Simulation summary

At the RPBE on rescaled PBEsol geometries level, cleavage through a sheet of Hf on Co sites in the (0001) plane of Co [P6₃/mmc] (Hf coverage 4.78 atoms nm⁻² or 1 per 4 primitive 1×1 cells, no net cell charge, cleavage through a 1.98 Å interlayer gap) (remark: not checked against measurements) shows a Griffith work of fracture after relaxation (both fracture surfaces together) of 3.32 J m⁻².
According to HSE, the point defect Wᵢ in baddeleyite-type HfO₂ (total spin moment of 1 μB in the +3 charge state and 0 μB in the +2 charge state) has a configuration coordinate displacement ΔQ for the +3/+2 transition of 2.56 amu^½ Å and a maximum atomic displacement between charge states +3 and +2 of 0.10 Å.
At the r2SCAN+rVV10 level, a surface Ta atom (bonded to H and 10 Ta; level with the adsorbate-free surface's top heavy atom; one of 2 alike) beside reacted OH (split into O (on Ta) and H (on Ta)) on bare Ta(110) (coverage 0.81 per nm²) (remark: other products may be lower) shows a Ta–H bond length of 2.04 Å, a smallest bonded Ta–Ta distance of 2.77 Å and a max. Ta-Ta bond distance of 3.33 Å.
At the HSE06-D3(BJ) level, the band of the free N-H stretch of weakly hydrogen-bonded NH2 bonded to Hf and Si (one mode per cell) at the reacting site after the step N-H* + HfCl4 → N-HfCl3* + HCl on α-cristobalite SiO₂(101) at a coverage of 4.9 NH₂ nm⁻² (1.6 nm² surface cell) (remark: one of several forms of this termination; the product may have lower forms) shows an average bond length for the stretching mode of 1.014 Å.
According to harmonic transition-state theory on RPBE//rev-vdW-DF2, the reaction SiH3CH3* → CH3* + SiH3* on Ru/Si-terminated CsCl-type RuSi(110) precovered with 7.2 Cl per nm² (supercell area of 0.97 nm²) (remark: the barrier may be too high, as the path starts above the reactants' lowest state; the surface itself rearranges; the layer rearranges into a higher form than its reference, and a lower one may exist) has a log10(reaction probability per collision from the gas) at 300 °C, site blocking by the layer ignored of -22.4.
At the HSE06 ΔSCF on r2SCAN+rVV10 geometries level, an O atom (in ClMoO2; bonded to Mo, and to Zn of the surface) of reacted MoO2Cl2 (split into ClMoO2 (on O and Zn) and Cl (on Zn)) on pristine wurtzite ZnO(10-10) (coverage 0.75 × 10¹⁴ cm⁻²) (remark: its lab check passed, but had no case like this; other products may be lower) shows an O 1s BE (vs. E_vac of the adsorbate-free surface, one-point calibration to experiment) of 535.59 eV and an oxygen 1s core-electron binding energy shift (ΔCEBE) from the same level in the substrate of 0.21 eV.
According to r2SCAN ΔSCF, a Ti atom (bonded to 2 N at 2.07 Å, 3 O at 2.07 to 2.29 Å and 1 F at 2.22 Å; bonded to the added F; in the electrode's outer plane that the polarization points towards) at F on N's site (1.0 Å into the electrode from the electrode's outer plane that the polarization points towards) in a stack of orthorhombic Hf0.5Zr0.5O2 between TiN(111) electrodes with 5.6 more O per nm² (remark: atoms' shifts narrowly missed their lab check; one small model of the interface; the oxide has a head-to-head domain wall) has a Ti 2p3/2 BE (vs. E_F, calibrated to one measured line) of 454.63 eV and a Ti 2p binding energy shift with respect to the average peak position within the electrode without the defect of -0.52 eV.
At the HSE06 ΔSCF on r2SCAN+rVV10 geometries level, a Ga atom (in C2H6Ga; bonded to 2 C, and to 2 O of the surface) of the adsorbed product of the step O-H* + GaMe3 → O-GaMe2* + CH4 on hydroxylated bixbyite In₂O₃(111) surface with 3.4 bridging OH groups per nm² (coverage 0.56 × 10¹⁴ cm⁻²) (remark: not checked against measurements; the product may have lower forms) shows a Ga 2p3/2 CLS (ref. Ga bound to 3 C in GaMe3 gas) of -2.08 eV.
At the HSE06 (partly with r2SCAN force constants) + T-matrix level, the point defect Mgᵢ in 4H-SiC (4H, q = +2) (remark: not checked against measurements; the defect's scattering is probably a little low; a charged defect's resonance can depend on the cell's size; from a small supercell, whose images affect the defect strongly) shows a lowest resonance frequency of phonon scattering from scattering phase shifts, sharp and broad resonances alike of 8.4 THz.
At the r2SCAN + transition-state theory with a kT/h prefactor level, an O vacancy near the interface of SiO2 on Si0.75Ge0.25(001) strained to Si (0.9 Å into the Si0.75Ge0.25 from interface 1, total charge 0, reaction: Si-Si + H2O → Si-OH + H-Si) (remark: one path at one site in one model; the bonds that change differ from those named; the reactants have a lower arrangement; not checked against measurements) shows a log10 of the ZPE-corrected forward rate constant in s⁻¹ at 125 °C of 9.2 and a log10 of the ZPE-corrected forward rate constant in s⁻¹ at 400 °C of 11.0.
According to r²SCAN, a single interstitial Mo atom in a-CaMgSi₂O₆ (q = +1, average of the lowest-energy sites of the cells) (remark: a learned potential made the glass) has a Bader effective charge of Mo, positive for electron loss of 1.46 e and a N↑ − N↓ of 3 μ_B.
At the r²SCAN level, the point defect Irᵢ in beta-Si₃N₄ (q = -3) (remark: such values missed their lab check; the frozen core may make Si's shifts 10 to 20% too large) shows an initial-state Si 2p core-level binding energy shift relative to the pristine crystal for an atom 2.3 Å from the defect center of -2.12 eV, a mean Si 2p BE shift vs. defect-free bulk in the initial-state approximation (2 atoms 2.4 Å from the defect centre, lower-valued of 2 groups at this distance) of -1.67 eV, an initial-state chemical shift of the silicon 2p binding energy, referenced to the perfect lattice, for the atom with the higher value of 2 distinct kinds lying 2.4 Å from the centre of the defect of -1.57 eV, an initial-state Si 2p core-level binding energy shift relative to the pristine crystal for an atom 3.2 Å from the defect center of -0.83 eV and an initial-state Si 2p core-level binding energy shift relative to the pristine crystal for an atom 3.3 Å from the defect center of -1.12 eV.
According to r2SCAN+rVV10, the reaction Si-N + H2S → Si-SH + H-N of one molecule with one Si-N bond in amorphous SiOCN (hydrogen content 11 at.%, cell composition Si₄₀O₄₀N₁₈C₁₀H₁₄) (final state for a typical Si–N bond (1.74 Å), Si coordinated by 2 O and 2 N, leaving N coordinated by 3 Si, angles to the bond 107° and 124°) (remark: the glass is a bond-switching model) has a Bader effective charge of the Si being attacked of 3.06 e, a Bader effective charge of the departing N atom of -1.97 e, a net atomic charge of the molecule's S from Bader analysis of -0.62 e and a net Bader charge on the transferring H of 0.43 e.
At the RPBE//r2SCAN+rVV10 level, the removal of one surface atom as GeF2(g) on H-terminated Ge(111) (one H per top Ge atom) with 1.6 HF per nm² adsorbed (1.25 nm² supercell) (remark: not checked against measurements; a rebuilt layer, which a real surface needn't reach; an upper bound) shows a minimum removal energy over the sites sampled, any ligands coming from the surface of 1.57 eV.
According to r²SCAN, the O-site F dopant in amorphous InGaZnO (In/Ga/Zn = 5/1/6) (average over sites) (remark: a learned potential made the glass; not checked against measurements; a lower hop is often missed; one hop doesn't show how mobile it is) has a minimum single-hop activation energy for F migration, q = +1 of 1.68 eV.
According to r²SCAN, an ordered alloy with Sc on 1 of 2 Al sites in AlN [P6₃mc] (B4 parent lattice, cell formula AlScN₂, cell symmetry P3m1, total charge 0, layered ordering with complete (0001) planes of Sc) (remark: good to about 1 Å³) has a solute-induced change in volume ΔV per atom of scandium, referenced to the pure matrix of 7.8 Å³.
According to PBEsol on r2SCAN geometries, a single interstitial Ni atom in a-SrTiO₃ (q = 0, average of the lowest-energy sites of the cells) (remark: not checked against measurements; a learned potential made the glass) has a formation energy in the Ni-rich limit (bulk Ni reference) of 1.43 eV and an incorporation energy relative to an isolated Ni atom of -4.03 eV.
According to ωB97M-V//ωB97X-D3(BJ), gaseous Ru(hfac)(CO)2 (name: dicarbonyl(hexafluoroacetylacetonato)ruthenium) (remark: not checked against measurements) has an ionization energy (adiabatic) of 8.36 eV.
At the r²SCAN level, a single interstitial Rh atom in a-SrTiO₃ (0 charge state, average over supercells) (remark: a learned potential made the glass) shows a Bader charge of Rh at the highest-energy point of the migration path of 0.08 e, a total spin magnetic moment at the top of the migration barrier of 1 μ_B, a Rh nearest-neighbor distance at the top of the migration barrier of 2.02 Å and a network deformation energy of the glass in the activated state of the diffusion hop of 0.93 eV.
At the HSE level, the Al_Zn-V_In associate in InGaZnO₄ [P2/m] (ordered cation arrangement, at the In site with 6 O nearest neighbours, mean distance 2.19 Å, net magnetization 1 μB in charge state -1 and 0 μB in charge state -2) shows a configuration coordinate displacement ΔQ for the -1/-2 transition of 2.94 amu^½ Å and a maximum atomic displacement between charge states -1 and -2 of 0.19 Å.
According to ωB97X-D3(BJ), the reactant complex of the gas-phase protolysis Co(tmeda)Cl2 + H2O2 → Co(tmeda)(OOH)Cl + HCl (quartet; tmeda: tetramethylethylenediamine) has a H-Cl internuclear distance for the bond formed in going from reactants to products of 2.15 Å and a MBO of the H–Cl bond that forms in the reaction of 0.12.
At the rev-vdW-DF2 level, adsorbed CH₃CH₂CH₂ → adsorbed CH₃CHCH₂ + adsorbed H on θ-CuAl₂(101) with Al/Cu termination (remark: this method missed its lab check) shows an E_a from the adsorbed reactant of 1.22 eV.
At the r2SCAN+rVV10 with HSE06 band edges level, Pb on Cd's site in wurtzite CdSe [P63mc] (remark: spin-orbit coupling matters here, and is left out) shows a (+/0) thermodynamic transition level above the valence band edge of 0.65 eV and a (+/0) thermodynamic transition level below the conduction band edge of 0.93 eV.
At the optB88-vdW on rev-vdW-DF2 geometries level, an ordered monolayer of the carboxylic acid C8H8O2 (R-COOH → RCOO* + ½ H2, R = benzyl) on Au(111) (clean surface) (coverage 3.92 molecules nm⁻², 2 per surface cell) (remark: not checked against measurements; without the herringbone reconstruction) shows a per-molecule reaction energy ΔE_r (from the uncoated surface and gaseous reactant, ΔE_r < 0 favorable) of -0.42 eV.